Simulation summary

Formula  Space group  Case  observed  Theory  ΔEf [eV per atom]
BaSr3SbI5  Cm  -  -  r2SCAN+D3  -1.84
Ta5Co3  I4/mcm  -  -  PBE  -0.15
LiLa2Al  Fm-3m  -  -  r²SCAN  -0.22
CoPt3  P63/mmc, No. 194  -  -  PBE  -0.01
LiWS2  P-1, No. 2  treated as non-magnetic  -  r²SCAN  -0.97
RaNiMn2O6  P-31m, No. 162  -  -  r²SCAN  -2.14
Ni2CrO5  I41/amd, No. 141  -  -  r²SCAN  -1.49
Ni5CuSiAs2  Amm2, No. 38  -  -  r²SCAN  -0.28
LiAuI2  I-42d, No. 122  -  -  PBE  -0.58
NbCo7  Fm-3m, No. 225  -  -  r²SCAN  0.09
LaAuZn  Pnma, No. 62  -  -  r²SCAN  -0.72
AgCuS  Pnma, No. 62  -  -  r²SCAN  -0.11
UAl4  Imma, No. 74  -  formation enthalpy -31 kcal/mol, or -0.269 eV/atom (298 K)  PBE  -0.11
In6WO12  R-3, No. 148  -  -  PBE  -1.66
AcOCl  P4/nmm, No. 129  -  -  HSE06  -3.32
Cs2Mn3Se4  Ibam, No. 72  -  -  r²SCAN  -1.24